| Compound | Space group | Method | Remark | Formation energy per atom [eV/atom] |
|---|---|---|---|---|
| ZrW5N6 | P-3m1 | rVV10 | doubtful: it includes the strain energy of another functional's geometry | -0.09 |
| K2MgGeS4 | I-42m | LDA | doubtful: it includes the strain energy of another functional's geometry | -1.15 |
| ordered HgW0.5Mo0.5N2 | P-6m2, #187 | MACE-MPA-0 (machine-learned potential) | doubtful: it relaxed to a cell whose proportions differ from the given one's by over 8% | 0.14 |
| sodium lithium hafnium oxide Na2Li2HfO4 | C2/m, #12 | LDA | - | -2.71 |